Computed values

r2SCAN+U run on A-site-ordered perovskite Cr4Cu3YO12 finished: calculated density = 5.90 g/cm3, energy above the convex hull of competing phases = -20 meV atom⁻¹
DFT (r2SCAN) run on mercury(II) metavanadate (HgV2O6) in C2/m finished: calculated density = 5.53 g/cm3, energy above the convex hull of competing phases = -15 meV atom⁻¹, cohesive energy = 5.04 eV atom⁻¹
DFT (r2SCAN) run on Cu2FeO4 in I41/amd finished: calculated density = 5.80 g/cm3, energy above the convex hull of competing phases = 13 meV atom⁻¹, cohesive energy = 4.43 eV atom⁻¹, electronic density of states at the Fermi level N(E_F) = 0.43 per eV per atom
DFT (r2SCAN) run on InCu2Ca in R-3m finished: calculated density = 5.58 g/cm3, energy above the convex hull of competing phases = 100 meV atom⁻¹, cohesive energy = 3.27 eV atom⁻¹, electronic density of states at the Fermi level N(E_F) = 0.38 per eV per atom
DFT (r2SCAN) run on RhMg2H6 in Fm-3m finished: calculated density = 3.68 g/cm3, energy above the convex hull of competing phases = 72 meV atom⁻¹, electronic density of states at the Fermi level N(E_F) = 0.22 per eV per atom
DFT (r2SCAN) run on Bi2PbIr3Zr3 in Imm2 finished: calculated density = 12.20 g/cm3, energy above the convex hull of competing phases = 39 meV atom⁻¹, cohesive energy = 5.79 eV atom⁻¹, electronic density of states at the Fermi level N(E_F) = 0.75 per eV per atom
DFT (r2SCAN) run on Cs2BiInCl6 in Fm-3m finished: calculated density = 3.67 g/cm3, energy above the convex hull of competing phases = 85 meV atom⁻¹, cohesive energy = 3.01 eV atom⁻¹
DFT (r2SCAN) run on Zr5GaSb3 in P63/mcm finished: calculated density = 7.78 g/cm3, energy above the convex hull of competing phases = -79 meV atom⁻¹, cohesive energy = 5.20 eV atom⁻¹, electronic density of states at the Fermi level N(E_F) = 0.38 per eV per atom